Ta₃Ga in Pm-3n by PET-OMAD-S (machine-learned potential) -> polycrystalline P-wave velocity 4.199 km s⁻¹, polycrystalline shear wave velocity 2.109 km s⁻¹, θD from elastic constants 274.8 K
CaPb₃F₈ in Pm-3m by optPBE-vdW -> polycrystalline P-wave velocity 3.963 km s⁻¹, polycrystalline shear wave velocity 1.949 km s⁻¹, θD from elastic constants 253.7 K